Formula, Case, Functional, Remark, Result
gaseous diethylselenium (SeEt2), "C atom (bonded to 3 H and C; one of 2 alike), isolated molecule", RPBE ΔSCF on r²SCAN+rVV10 geometries, "its lab check passed, but lacked some of these elements", vacuum-referenced C 1s core-level binding energy calibrated against one experimental peak 290.61 eV; C 1s CLS relative to C coordinated to 4 H in an isolated CH₄ molecule -0.23 eV
SrTiO₃ perovskite with 1 Mg on Ti sites and 1 oxygen vacancy per 8 f.u., "lowest-energy configuration found, zero stress, space group P1, pseudocubic axes a ≤ b ≤ c, single-domain response at 0 K and constant strain", PBEsol, "the same calculation in r2SCAN+rVV10 missed its lab check; a very soft mode makes the permittivity uncertain along one axis; functionals disagree over twofold along one direction; the cell is polar, so this may be a frozen ferroelectric's response; omits the quantum motion that keeps real SrTiO3 non-polar", orientationally averaged static dielectric constant 510; static relative permittivity along the a axis 230; ε_b(0) 203; total (ionic + electronic) dielectric constant in the c direction 1090
a-In–Ga–Zn–O with cation ratio In:Ga:Zn = 1:3:6, "O atom (bonded to 1 In and 3 Zn; 3.43 Å from the defect) at an O vacancy (charge +2; the missing O was bonded to 4 Zn; nearest metals Zn at 2.2 Å, Zn at 2.3 Å, Zn at 2.5 Å, Zn at 2.6 Å and Zn at 2.7 Å)", r2SCAN, such values missed their lab check; a learned potential made the glass, C_Q(¹⁷O) -3.39 MHz; EFG asymmetry parameter η 0.09
bare AlN(10-10) surface, "O atom (bonded to H and C, and to Al of the surface) of intact adsorbed MeOH, coverage 1.08 × 10¹⁴ cm⁻²", HSE06 ΔSCF on r²SCAN+rVV10 geometries, "not checked against measurements; at best metastable, as a reacted form is lower", O 1s XPS chemical shift referenced to gaseous methanol (O bonded to H and C) 0.78 eV